First-principles data

* SiO₂(101) (α-cristobalite, single SiOH: 4.9 nm⁻²), Ga atom (in C2H4Ga; bonded to 2 C, and to 2 O of the surface) of the adsorbed product of the step O-GaEt2* → O-Ga(CH2CH2)* + C2H6 (earlier: GaEt3 binds at O-H and loses Et as C2H6), adsorbed at an areal density of 0.61/nm²: r²SCAN on r²SCAN+rVV10 geometries (remark: the product may have lower forms) ground-state QTAIM charge of Ga 1.47 e, QTAIM charge of Ga in the presence of the core hole, including the hole's charge 1.74 e, Bader electron gain ΔN of the adsorbate in response to core ionization (overestimates the transferred charge) 0.28
* clean InP(110), etch step Cl2(g) → Cl (on 1 In and 1 P) + Cl (on 1 In), with the surface's In-P parted (Cl2 breaking its Cl-Cl bond), A = 1.47 nm² per surface cell: transition-state theory on HSE06-D3(BJ)//r²SCAN+rVV10 (remark: not checked against measurements) common logarithm of the reaction frequency per free site in s⁻¹ at 600 °C, gas supplied at 1 Torr 4.4, log10(k/s⁻¹) from the adsorbed state at 25 °C 9.7, log10(k/s⁻¹) from the adsorbed state at 250 °C 10.9, log10(k/s⁻¹) from the adsorbed state at 600 °C 11.6
* lone Os ad-atom on Zn(0001): DFT (PBEsol) (remark: the same calculation in r2SCAN+rVV10 missed its lab check on metal adatoms; the adatom is partly embedded, or the surface buckles under it) ΔE_ads from the free atom (negative = exothermic) -5.498 eV
* bare HfN(100) following fluorine adsorption, 29.4 × 10¹⁴ cm⁻² F added, A = 0.81 nm² per surface cell: r²SCAN+rVV10 (remark: a rebuilt layer, which a real surface needn't reach; the slab may be too thin) ⟨q_Bader⟩, added F, CN_Hf = 2 -0.75 e, mean F-Hf bond length for added F bonded to 2 Hf 2.103 Å
* a-InZnO (In:Zn = 2:1), O atom (bonded to 2 In and 2 Zn; 3.71 Å from the defect) at an O vacancy with one H 3.3 Å away (charge -1; as H on metal; the missing O was bonded to 3 In and 1 Zn; the metals nearest to the vacant site are In at 1.8 Å, In at 1.9 Å, In at 2.0 Å, In at 3.4 Å and In at 3.5 Å): LAK on r²SCAN geometries (remark: such values missed their lab check; a learned potential made the glass; metals trap two of the electrons, and in HSE06 such forms are almost never as stable as charge +1) ¹⁷O quadrupolar coupling constant C_Q 3.19 MHz
* substitutional P (for Sc) at the Al₃Sc(111)/Si-terminated cubic SiC(111) (3C) coincidence interface, substituting on the most compressed Sc site, one solute atom per 1.16 nm², matched at 4:13 surface cells, rotated by 13.9°, SiC strained by 4.1% and 4.1%: r2SCAN meta-GGA (remark: not checked against measurements; an idealized interface, with no sites tried inside the SiC) segregation energy from substitutional solution in the Al₃Sc bulk (negative when the solute is bound) -2.11 eV
* monolayer SnGeSe₂ in the SnS structure, Ge and Se on top, Sn and Se at the bottom, in a form with the cell's two metals shifted opposite ways, on the polar form's lattice: r2SCAN meta-GGA (remark: not checked against measurements) E_tot w.r.t. the polar form 155.98 meV per 4-atom cell
* oxygen interstitial (O_i) in amorphous In-Zn oxide with In:Zn = 1:3, site where the defect resides as a peroxide in charge state 0, first O coordinated by Zn (1.98, 2.00 Å), second O by Zn (1.99 Å) and In (2.14 Å), Fermi level at the conduction band minimum, relative to ½O₂: r2SCAN meta-GGA (remark: a learned potential made the glass; not checked against measurements, and a related check on crystals missed; one site in one model) E_f (q = 0) 0.67 eV
* a single F adatom on Mo(211): DFT (PBEsol) (remark: not checked against measurements) ΔE_ads from the free atom (negative = exothermic) -5.993 eV
* 8-formula-unit perovskite SrZrO₃ cell containing 1 W in place of Zr and 1 vacant Sr site, lowest-energy config. found, stress = 0, SG P1, pseudocubic a ≤ b ≤ c, single domain, 0 K, const. strain: r²SCAN+rVV10 with PBEsol's Born charges and ε∞ (remark: this method missed its lab check; the cell is polar, so this may be a frozen ferroelectric's response) lowest principal value of the static dielectric constant κ 34.2, principal static dielectric constant ε2 (ε1 ≤ ε2 ≤ ε3) 44.9, maximum principal static relative permittivity 49.9
* H at the Σ5 (210)[001] symmetric tilt grain boundary in fcc Al, substituting for Al 0.3 Å from the boundary plane, one solute atom per 0.89 nm²: r2SCAN meta-GGA (remark: this method missed its lab check; the solute relaxes over 1 Å off that site) ΔE_seg from a bulk Al interstitial site (negative = attractive) -0.11 eV
* amorphous In-Ga-Zn oxide (In:Ga:Zn = 3:2:1), O atom (bonded to 1 In and 3 Zn; 2.93 Å from the defect) at an O vacancy (charge 0; the missing O was bonded to 1 In, 1 Ga and 1 Zn; nearest metals Zn at 2.1 Å, In at 2.3 Å, Ga at 2.5 Å, Ga at 2.6 Å and Zn at 3.2 Å): r2SCAN meta-GGA (remark: such values missed their lab check; a learned potential made the glass) ¹⁷O quadrupolar coupling constant C_Q 2.68 MHz, asymmetry ηQ of the quadrupole coupling tensor 0.48
* HBr adsorbed on the clean Ni(100) surface, coverage 1.04 per nm², reacted: split into Br (on Ni) and H (on Ni), 1 Br-H bond opened: RPBE (remark: the same calculation in r2SCAN+rVV10 missed its lab check; other products may be lower) energy of reactive adsorption from the gas phase, negative for exothermic adsorption -1.80 eV
* H diffusion along the coincidence interface of Ru(0001) with Ti(0001), 16:13 surface unit cells, twist angle 13.9°, in-plane strain in Ti of 2.2% and 2.2%: r2SCAN meta-GGA (remark: this method missed its lab check; an idealized interface; the defect probably lies lower away from the interface) Em of interstitial H along [21̄1̄0] 0.48 eV, Em of interstitial H along [011̄0] 0.48 eV
* hydroxylated (1̄11) surface of monoclinic HfO₂ with 2.3 terminal OH/nm² and 2.3 bridging OH/nm², band of the antisymmetric C-F stretch of CF bonded to C and two F (the lower in wavenumber of 2 such; one mode per cell) at the reacting site after the step OH* + CF3COOH → O2CCF3* + H2O, A_cell = 1.3 nm²: r²SCAN+rVV10 (remark: not checked against measurements; the product may have lower forms) infrared band strength per cell for out-of-plane polarisation 6.4 km/mol
* reactant complex of the gas-phase ligand exchange MoHCp(CO)3 + Al(CH3)3 → MoH(CH3)(CO)3 + Al(CH3)2Cp, multiplicity: singlet: PW6B95-D3(BJ)//ωB97X-D3(BJ) (remark: not checked against measurements) enthalpy at 298 K with respect to the infinitely separated reactants -40.8 kJ/mol